{"formula": "VMoAlGe3", "sg": "Cm", "xc": "MACE-MPA-0 (machine-learned potential)", "softest optical mode frequency at q = 0 (negative if unstable) [1/cm]": 82.86}
{"formula": "ordered Ta0.25Nb0.75As0.25P0.75", "sg": "Cm", "xc": "PET-MAD-S 1.6 (machine-learned potential)", "softest optical mode frequency at q = 0 (negative if unstable) [1/cm]": 133.2}
{"formula": "Au2HgSiS2Se2", "sg": "Fmm2", "xc": "DFT (PBEsol)", "softest optical mode frequency at q = 0 (negative if unstable) [1/cm]": -27.85}
{"formula": "Ta3Cu2", "sg": "I4/mmm", "xc": "MACE-MPA-0 (machine-learned potential)", "softest optical mode frequency at q = 0 (negative if unstable) [1/cm]": 79.86}
{"formula": "LaIn2BiSe4", "sg": "P2/m", "xc": "DFT (PBEsol)", "softest optical mode frequency at q = 0 (negative if unstable) [1/cm]": 31.82, "reflectivity R(λ = 589 nm) [%]": 48.18, "n(589 nm)": 4.089, "k (589 nm)": 2.380, "n(193 nm)": 0.915, "k (193 nm)": 1.889}
{"formula": "C40 chromium disilicide", "sg": "P6222", "case": "+1% uniaxial strain along [0001]", "xc": "r2SCAN meta-GGA", "softest optical mode frequency at q = 0 (negative if unstable) [1/cm]": 210.2}
{"formula": "Na2HgSnCl6", "sg": "R3", "xc": "r2SCAN meta-GGA", "softest optical mode frequency at q = 0 (negative if unstable) [1/cm]": 51.95}
{"formula": "NbCo4Ge3", "sg": "I4/mmm", "xc": "PET-OMat-S (machine-learned potential)", "softest optical mode frequency at q = 0 (negative if unstable) [1/cm]": 92.78}
{"formula": "ordered Hg0.5Zn0.5Se0.5Te0.5", "sg": "Pmn21", "xc": "Stillinger-Weber (force field)", "softest optical mode frequency at q = 0 (negative if unstable) [1/cm]": 41.81}
{"formula": "PdCu4Ni2", "sg": "P-1", "xc": "DFT (PBEsol)", "softest optical mode frequency at q = 0 (negative if unstable) [1/cm]": 140.5}
{"formula": "BiAs7O12", "sg": "P1", "xc": "SevenNet-l3i5+D3(BJ) (machine-learned potential)", "softest optical mode frequency at q = 0 (negative if unstable) [1/cm]": 44.77}
{"formula": "Al6O", "sg": "R-3m", "case": "on the lattice of Ga6O", "xc": "DFT (PBEsol)", "softest optical mode frequency at q = 0 (negative if unstable) [1/cm]": 51.94}
{"formula": "Pd5Au", "sg": "C2/m", "xc": "DFT (PBEsol)", "softest optical mode frequency at q = 0 (negative if unstable) [1/cm]": 98.60}
{"formula": "Ta2FeIr3", "sg": "Cmmm", "xc": "DFT (PBEsol)", "softest optical mode frequency at q = 0 (negative if unstable) [1/cm]": 69.21}
{"formula": "dinickel nitride (Ni2N)", "sg": "Pbcn", "xc": "SevenNet-0 (machine-learned potential)", "remark": "doubtful: it relaxed to a cell whose proportions differ from the given one's by over 8%", "softest optical mode frequency at q = 0 (negative if unstable) [1/cm]": 52.27}
{"formula": "ZrPd3Te2Se6", "sg": "P1", "xc": "PET-OMAD-S (machine-learned potential)", "softest optical mode frequency at q = 0 (negative if unstable) [1/cm]": 27.00}
{"formula": "Cr3Rh7", "sg": "C2/m", "xc": "DFT (PBEsol)", "remark": "not the ground state", "softest optical mode frequency at q = 0 (negative if unstable) [1/cm]": 112.6}
{"formula": "Li2ZnBr2I2", "sg": "P1", "xc": "PET-MAD-S 1.6 (machine-learned potential)", "softest optical mode frequency at q = 0 (negative if unstable) [1/cm]": 47.70}
{"formula": "MgTiAg4", "sg": "Cmmm", "xc": "HSE12", "softest optical mode frequency at q = 0 (negative if unstable) [1/cm]": 31.62}
{"formula": "Ga6O", "sg": "R-3m", "xc": "DFT (PBEsol)", "softest optical mode frequency at q = 0 (negative if unstable) [1/cm]": 47.86}
{"formula": "lead telluride (PbTe)", "sg": "P63/mmc", "xc": "DFT (PBEsol)", "softest optical mode frequency at q = 0 (negative if unstable) [1/cm]": 24.00}
{"formula": "VTaO4", "sg": "P2/c", "xc": "r2SCAN meta-GGA", "softest optical mode frequency at q = 0 (negative if unstable) [1/cm]": 115.3}
{"formula": "CoPt4Ni3", "sg": "I4/mmm", "xc": "SevenNet-0 (machine-learned potential)", "softest optical mode frequency at q = 0 (negative if unstable) [1/cm]": 73.67}
{"formula": "Hf5C4Se", "sg": "R-3m", "xc": "SevenNet-0 (machine-learned potential)", "softest optical mode frequency at q = 0 (negative if unstable) [1/cm]": 55.84}
{"formula": "VMoNi8", "sg": "Pmmm", "xc": "SevenNet-l3i5 (machine-learned potential)", "softest optical mode frequency at q = 0 (negative if unstable) [1/cm]": 43.49}
{"formula": "Li2InGaSe4", "sg": "I-42m", "xc": "HSE06 hybrid DFT", "remark": "doubtful: it relaxed to a cell whose proportions differ from the given one's by over 8%", "softest optical mode frequency at q = 0 (negative if unstable) [1/cm]": 55.89}
{"formula": "ordered Cd0.8Hg0.2S", "sg": "R-3m", "xc": "MACE-MPA-0 (machine-learned potential)", "softest optical mode frequency at q = 0 (negative if unstable) [1/cm]": -71.73}
{"formula": "Zr2Ir3CuSi4", "sg": "P-4m2", "xc": "HSE06 hybrid DFT", "softest optical mode frequency at q = 0 (negative if unstable) [1/cm]": 71.74}
{"formula": "ordered AlSe0.5S0.5", "sg": "R3m", "xc": "PET-OMat-S+D3(BJ) (machine-learned potential)", "softest optical mode frequency at q = 0 (negative if unstable) [1/cm]": 63.42}
{"formula": "anti-CdCl2-type cesium oxide", "case": "+3% biaxial strain in the (0001) plane", "xc": "DFT (PBEsol)", "softest optical mode frequency at q = 0 (negative if unstable) [1/cm]": 51.34, "mean high-frequency relative permittivity": 4.512, "orientationally averaged refractive index in the long-wavelength limit": 2.124}
{"formula": "Ca2PtAu", "sg": "Amm2", "case": "-1.2% uniaxial strain along [100]", "xc": "CHGNet 0.3.0 (machine-learned potential)", "softest optical mode frequency at q = 0 (negative if unstable) [1/cm]": 41.94}
{"formula": "Zr2BAs", "sg": "Cmcm", "xc": "PET-OMat-S (machine-learned potential)", "softest optical mode frequency at q = 0 (negative if unstable) [1/cm]": 42.63}